a-InGaZnO4 obtained at a quenching rate of 3 K ps⁻¹, O atom (bonded to 1 In, 1 Ga and 1 Zn at 1.83 to 2.10 Å), quenched, defect-free, sample ID 8; LAK on r2SCAN geometries (remark: such values missed their lab check; a learned potential made the glass); ¹⁷O quadrupolar coupling constant C_Q 5.04 MHz